First-principles data

SrPdGa<sub>3</sub> in Cmcm, uniaxial strain ε = +3% along [100] by r²SCAN => cell volume per atom 20.4 Å³ per atom
MgCdSnO<sub>3</sub> in P4mm by rev-vdW-DF2 => cell volume per atom 16.2 Å³ per atom
MgMnZnN<sub>3</sub> in Cc by GGA-PBE => cell volume per atom 11.8 Å³ per atom
PbH<sub>2</sub> in Pnma by MACE-MPA-0 (machine-learned potential) => cell volume per atom 17.2 Å³ per atom